## AlNbO3 in P-6m2
HSE06 results
computed bandgap: 1.89 eV

## GaNaGeSe₄ in I4̄
DD-r²SCANH with spin-orbit coupling results
computed bandgap: 3.34 eV

## YPS in Pnma
HSE06 results
computed bandgap: 0.90 eV

## LiAl(TeO3)2 in P21/c
HSE06 results
computed bandgap: 4.42 eV

## TaGaPb₂O₆ in R3
HSE06 results
computed bandgap: 4.01 eV

## GaAcBaSi₃ in P3m1
r²SCAN results
computed bandgap: 0.00 eV

## disilicon dinitride oxide (Si₂ON₂) in Cc
HSE06 results
computed bandgap: 6.61 eV

## GeSi2 in Cmc21
HSE06 results
computed bandgap: 0.95 eV